DFT results

compound	space group	case	theory	remark	result
orthorhombic ScPd	Cmcm, No. 63	(110)-oriented surface, 9.4 Å thick layer	r2SCAN	-	density of states within about 0.2 eV of the Fermi energy 0.798 states/eV per atom
orthorhombic Pd<sub>6</sub>Cu<sub>5</sub>Ge	Cmmm, No. 65	(010)-oriented surface, 18.9 Å thick layer	HSE06	doubtful	density of states within about 0.2 eV of the Fermi energy 0.229 states/eV per atom
WNi2Cu	P4/mmm	(110) surface, 3.8 Å film	r2SCAN+rVV10	-	density of states within about 0.2 eV of the Fermi energy 1.026 states/eV per atom
La<sub>3</sub>PtTe<sub>2</sub>	-	film, in (100) orientation,, thickness t ≈ 9 Å (ordered-cell indices)	PBEsol	-	density of states within about 0.2 eV of the Fermi energy 0.918 states/eV per atom
tetragonal RhNi	I4<sub>1</sub>/amd, No. 141	(100)-oriented surface, 5.4 Å thick layer	HSEsol	-	density of states within about 0.2 eV of the Fermi energy 0.340 states/eV per atom; near-E<sub>F</sub> spin polarization -44.30 %; largest atomic spin magnetic moment 1.188 μB
Pd8SbTe2	C2/m	(100) surface, 14.2 Å film	optPBE-vdW	-	density of states within about 0.2 eV of the Fermi energy 0.454 states/eV per atom
monoclinic MgPd<sub>3</sub>P	P2<sub>1</sub>/m, No. 11	-	SOGGA	-	density of states within about 0.2 eV of the Fermi energy 0.430 states/eV per atom
monoclinic Y<sub>2</sub>CrMoCSi<sub>2</sub>	Cm, No. 8	-	r2SCAN	-	density of states within about 0.2 eV of the Fermi energy 0.303 states/eV per atom
orthorhombic La<sub>3</sub>Mn<sub>2</sub>N<sub>5</sub>	Immm, No. 71	(010)-oriented surface, 3.7 Å thick layer	PBEsol	not the ground state	density of states within about 0.2 eV of the Fermi energy 0.420 states/eV per atom; near-E<sub>F</sub> spin polarization 49.37 %; largest atomic spin magnetic moment 2.050 μB
orthorhombic Nb<sub>4</sub>Pt	Fmmm, No. 69	(100)-oriented surface, 5.2 Å thick layer	r2SCAN	doubtful	density of states within about 0.2 eV of the Fermi energy 0.874 states/eV per atom
tetragonal Mg<sub>5</sub>Pd<sub>4</sub>Sn	P4/mmm, No. 123	-	r2SCAN+D3(BJ)-ATM	-	density of states within about 0.2 eV of the Fermi energy 0.310 states/eV per atom
rhombohedral IrRh<sub>2</sub>CoAl<sub>4</sub>	R-3m, No. 166	(10-10)-oriented surface, 4.8 Å thick layer	HSE06	-	density of states within about 0.2 eV of the Fermi energy 0.336 states/eV per atom; near-E<sub>F</sub> spin polarization -12.75 %; largest atomic spin magnetic moment 1.950 μB
tetragonal Pt<sub>4</sub>Au<sub>5</sub>	I4/mmm, No. 139	(110)-oriented surface, 6.0 Å thick layer	SG4	-	density of states within about 0.2 eV of the Fermi energy 0.932 states/eV per atom
HfZr2N	Cmc21	(100) surface, 8.0 Å film	r2SCAN+SOC	-	density of states within about 0.2 eV of the Fermi energy 0.775 states/eV per atom
TiNb<sub>3</sub>Ga<sub>2</sub>	-	film, in (010) orientation,, thickness ≈ 13 Å, indices referred to the ordered cell, Al substituted for the outermost Ga	BEEF-vdW	-	density of states within about 0.2 eV of the Fermi energy 1.000 states/eV per atom
tetragonal Co<sub>2</sub>NiAl<sub>5</sub>	I4mm, No. 107	(100)-oriented surface, 7.9 Å thick layer	HSE12	-	density of states within about 0.2 eV of the Fermi energy 0.266 states/eV per atom
RuIr5	Cmmm	(100) surface, 3.8 Å film	rMS-RPBEl	-	density of states within about 0.2 eV of the Fermi energy 1.858 states/eV per atom
Sr<sub>2</sub>Ag<sub>2</sub>In	-	film, in (101) orientation,, thickness ≈ 9 Å, indices referred to the ordered cell, Ca substituted for the outermost Sr	HISS	-	density of states within about 0.2 eV of the Fermi energy 0.520 states/eV per atom
CaCu<sub>9</sub>Cd<sub>2</sub>	-	film, in (100) orientation,, thickness ≈ 8 Å, Hg substituted for the outermost Cd	N12-SX	-	density of states within about 0.2 eV of the Fermi energy 0.261 states/eV per atom
MoIr3Al2	P4/mmm	(101) surface, 13.8 Å film	LDA	-	density of states within about 0.2 eV of the Fermi energy 0.407 states/eV per atom
Ir<sub>4</sub>Al	-	film, in (100) orientation,, ~9 Å thick ({310} of the parent cubic lattice), outermost Ir replaced by Co	r2SCAN	-	density of states within about 0.2 eV of the Fermi energy 0.786 states/eV per atom; near-E<sub>F</sub> spin polarization -5.84 %; largest atomic spin magnetic moment 2.052 μB
tetragonal Pt<sub>4</sub>Cu<sub>5</sub>	I4/mmm, No. 139	(100)-oriented surface, 11.8 Å thick layer	PBEsol	-	density of states within about 0.2 eV of the Fermi energy 0.742 states/eV per atom
orthorhombic WRhPt	Imm2, No. 44	(100)-oriented surface, 4.1 Å thick layer	r2SCAN+SOC	-	density of states within about 0.2 eV of the Fermi energy 0.889 states/eV per atom
tetragonal Au<sub>4</sub>Al<sub>3</sub>	I4/mmm, No. 139	(110)-oriented surface, 7.3 Å thick layer	r2SCAN	doubtful	density of states within about 0.2 eV of the Fermi energy 0.322 states/eV per atom